Computed values

1. a-InGaO (In:Ga = 1:1), H atom (neighbours Ga at 1.65 Å (which has 3 O), In at 1.95 Å (5 O); nearest O at 2.52 and 2.61 Å) at an O vacancy holding two H (charge +2; as one H on metal and a hydroxyl; the missing O was bonded to 1 In and 2 Ga; nearest metals In at 2.0 Å, Ga at 2.2 Å, Ga at 2.2 Å, Ga at 3.2 Å and In at 3.3 Å): LAK on r2SCAN geometries (remark: such values missed their lab check, which had only other elements; a learned potential made the glass; the structure isn't a minimum in HSE06) quadrupole coupling C_Q of ²H 0.078 MHz, field-gradient asymmetry η 0.21
2. amorphous Si3N4 with 4.3 NH2 and 4.3 NH per nm², reaction N-H* + MoO2Cl2 → N-MoO2Cl* + HCl at a full inhibitor layer of 1,2,4-triazole (bound by triazole + NH2* → C2H2N3* + NH3; 3.4 per nm²), 1.16 nm² cell, gas at 10 Pa: transition-state theory on optB88-vdW//r2SCAN+rVV10 (remark: not checked against measurements; its edge-sharing tetrahedra may be unusually reactive; one patch of a glass that a learned potential made; other bonds change too; the slab has a lower form; with estimated vibrations) log10 of the net rate per site in s⁻¹, ignoring competing reactions (250 °C) -4.8, log10 of the net rate per site in s⁻¹, ignoring competing reactions (400 °C) -3.8, log10 of the net rate per site in s⁻¹, ignoring competing reactions (550 °C) -3.2
3. otherwise H-terminated Si(001)-2×1, band of the Si-Si stretch of SiH3 bonded to Si (mixed with the motion of the slab's own bonds; one mode per cell) at the reacting site after the step Si2H6(g) → Si2H5* + H* (at the two atoms of one dimer (bare Si and bare Si)), cell area 2.4 nm²: rev-vdW-DF2 (remark: the product may have lower forms) mean length of the stretching bonds 2.348 Å
4. amorphous In-Ga-Zn oxide (In:Ga:Zn = 2:1:2), Ga atom (bonded to 5 O at 1.82 to 2.25 Å), defect-free, quenched sample 2: HSE06 on r2SCAN geometries (remark: such values missed their lab check; a learned potential made the glass) quadrupole coupling C_Q of ⁷¹Ga -17.1 MHz
5. a-TiO$_{2}$ (4.1 OH/nm²), reaction [C4H9S]* + MoO2Cl2 → Cl* + [C4H9S]MoO2Cl at a full inhibitor layer of butanethiol (bound by BuSH + OH* → C4H9S* + H2O; 2.7 per nm²), 1.46 nm² surface unit cell, gas-phase pressure of 10 Pa: transition-state theory on ωB97M-V//r2SCAN+rVV10 (remark: not checked against measurements; no saddle was found; one patch of a glass that a learned potential made; the products lie above the transition state; with estimated vibrations) log10 of the reaction probability per collision (400 °C) -0.4
6. HfO$_{2}$ on (110) GaAs, As atom (bonded to 4 Ga at 2.45 to 2.46 Å; 7.0 Å into the GaAs from the interface) in a stack: HSE06 ΔSCF (remark: atoms' shifts narrowly missed their lab check; one small model of the interface) core-level As 3d binding-energy shift (relative to the mean line inside the GaAs) 0.02 eV
7. dangling bond of Ge3≡Ge• type near the Ge(001)/Al$_{2}$O$_{3}$ interface, 0.6 Å into the Ge from interface 2, the lower (001) face of Ge against Al2O3, total charge 0, reaction: Ge• + H2O → Ge-OH + H: r²SCAN (remark: one path at one site in one model; the bonds that change differ from those named; the released atom ends up bonded, not free; the start is hardly a minimum; not checked against measurements) energy of the initial state relative to the neutral dangling bond alone and H2O in the gas -0.48 eV
8. bare monoclinic WO$_{3}$(001) substrate, ordered monolayer of the sulfonic acid C10H5F17O3S (R-SO3H → RSO3* + H*, R = 1H,1H,2H,2H-perfluorodecyl, H* on a surface anion), grafting density 3.69 molecules/nm², 2 per simulation cell: rev-vdW-DF2 (remark: protons moved, so the layer isn't quite the equation's product) number of gauche bonds in the tails 0 per cell, mean number of bonds to the surface 1 per molecule, mean bond length from the molecule's O to the surface's W 2.21 Å
9. a-GaZnO (Ga:Zn = 2:1), O atom (bonded to 2 Ga and 1 Zn; 3.86 Å from the defect) at interstitial H (charge +1; as a hydroxyl; nearest metals Zn at 2.3 Å, Ga at 2.4 Å, Zn at 2.6 Å, Zn at 2.8 Å and Ga at 3.1 Å): LAK on r2SCAN geometries (remark: such values missed their lab check; a learned potential made the glass) quadrupole coupling C_Q of ¹⁷O 4.44 MHz
10. underdense amorphous InGaZnO$_{4}$ of density 5.53 g/cm³, In atom (bonded to 4 O; 3.80 Å from the defect) at interstitial H (charge +1; as a hydroxyl; nearest metals Ga at 2.4 Å, Ga at 2.5 Å, In at 2.7 Å, Ga at 2.8 Å and In at 3.5 Å): HSE06 on r2SCAN geometries (remark: such values missed their lab check, which had only other elements; a learned potential made the glass) quadrupole coupling C_Q of ¹¹⁵In 149 MHz
11. wurtzite gallium nitride, complex of a Fe atom occupying a Ga lattice site and a vacant Ga site (Fe$_\text{Ga}$–Vac$_\text{Ga}$), charge -3, spin 5/2, about C1 symmetry, nucleus: Ga with 4 N at 1.92 to 1.96 Å, 3.2 Å from the atom with the most spin, the higher in isotropic coupling's size of 2 such: r2SCAN on HSE06 geometries quadrupole coupling eQVzz/h of ⁶⁹Ga -8.85 MHz, net spin on the atom (in its Voronoi cell) 0.011 electrons
12. 3-cation-layer CeO$_{2}$(111) slab (fluorite, Fm-3m) in vacuum, adsorbate-free: HSE06 on r2SCAN+rVV10 geometries (remark: this method missed its lab check; the k-mesh can miss a band edge) ionisation energy (from the bulk band edge, mean of both faces) 7.30 eV
13. the gas-phase dissociative electron attachment e⁻ + CFBr2I → CFBr2 + I⁻: PBE0-D3(BJ)//ωB97X-D3(BJ) (remark: not checked against measurements) thermochemical threshold energy at 0 K -1.18 eV
14. Si on Se's site in free-standing monolayer 1T-PtSe2: r2SCAN+rVV10 most stable charge with Fermi level in mid gap 0.00 e
15. rhodium (Rh) [Fm-3m, cubic], unsupported (111) film with a thickness of 1.1 nm, made, 5-atomic-layer slab, ordered N adsorption on the top side at a coverage of 8 × 10¹⁴ atoms/cm²: r²SCAN (remark: magnetic here, unlike the bulk, perhaps spuriously; functionals differ widely on its moments; the adsorbed layer is unstable against desorbing as molecules) density of states at the Fermi level (per atom of the conductor) 1.43 states/(eV atom)
16. first saddle point along the reaction coordinate for Sn–O cleavage by HF$_{2}$⁻ in water (SnO$_{2}$ modeled as a Sn(OH)$_{3}$-OSn(OH)$_{3}$ cluster), no further explicit waters, etchant at 1 mol/L, a path on which the metal first binds the new group; at this point: Sn-F forms and H transfer: ωB97M-V/SMD//B3LYP-D4 Sn-O Wiberg bond order (bond to the leaving group) 0.67, intrinsic atomic orbital charge on the central Sn 1.99 e, intrinsic atomic orbital charge on the leaving O -1.03 e, Sn-F Wiberg bond order (forming bond) 0.05